Task: estimate the DD-PBE0 on HSE06 geometries result for a S_N-V_B pair in cubic BN in F-43m, cubic (charge -1, spin 1/2, about C3v symmetry, nucleus: B with 4 N at 1.49 to 1.58 Å, 2.83 Å from the atom with the most spin, mean of 6 alike).
Answer: isotropic hyperfine parameter a for ¹¹B -4.84 MHz, axial part b of the boron-11 hyperfine tensor (where A∥ = a + 2b) 0.92 MHz, C_Q(¹¹B) -0.93 MHz and N↑ − N↓ in the atom's Voronoi cell -0.002 electrons